{"compound": "CuLiSb", "space_group": "P6_3mc", "method": "PW91", "energy of formation [eV per atom]": -0.3}
{"compound": "WHfSi2O8", "space_group": "C2/m", "method": "PBE", "remark": "doubtful: it includes the strain energy of another functional's geometry", "energy of formation [eV per atom]": -2.6}